DFT results

compound  symmetry  case  functional  ionization potential [eV]
Mg1 O3 Zn2 (10-10) surface  P-3m1, trigonal  5.2 Å film  DFT (r2SCAN)  5.1
LiGaPb2O6  P-31m  (10-10) surface, 4.7 Å film  DFT (r2SCAN)  6.1
alpha-Sn (311) surface  -  5.9 Å film, hydrogen-capped  PBEsol+D3(BJ)  5.0
H6 Ni1 Sr1 (11-20) surface  R-3m, rhombohedral  4.7 Å film  DFT (PBEsol)  5.4
Ag2 Ge1 S2 Se1 (110) surface  Cmc2<sub>1</sub>, orthorhombic  6.0 Å film  DFT (LDA)  5.8
Ga3 N1 P1 Sb1 (010) surface  Cm, monoclinic  3.7 Å film  DFT (LDA)  5.4
F6 Pd1 Rb2 (111) surface  Fm-3m, cubic  14.8 Å film  hybrid DFT (HSE06)  8.6
Cu1 In1 Mg2 S4 (100) surface  I-42m, tetragonal  5.6 Å film  r²SCAN+D4  4.9